Simulation summary

r²SCAN (VASP) predicts that Ga replacing In at the coherent twin interface with (111) twin plane in indium(III) phosphide (InP) (F-43m, cubic) (rotation-type twin, net charge 0, vs. the equivalent bulk site) (remark: not checked against measurements) has a site energy (1.3 Å from the fault's middle towards the anion face, in hexagonal stacking) of 0.018 eV, a site energy (2.1 Å from the fault's middle towards the cation face, in cubic stacking) of 0.001 eV, a site energy (4.7 Å from the fault's middle towards the anion face, in cubic stacking) of 0.002 eV and a site energy (5.6 Å from the fault's middle towards the cation face, in cubic stacking) of 0.000 eV.